Computed values

crystal, system, functional, remark, solution energy (taking up rutile GeO2 and giving off monoclinic HfO2) [eV per Ge]
unsupported (-111) nanosheet comprising 6 cationic layers of m-Hf0.5Zr0.5O2 (P21/c), "Hf and Zr in alternate planes, with 2 H2O taken up on each face, doped with 1 Ge for Hf per 44 Å² cell, dopants in the second cation layer at the face with the higher vacuum level before doping", r2SCAN+rVV10, not checked against measurements, 1.012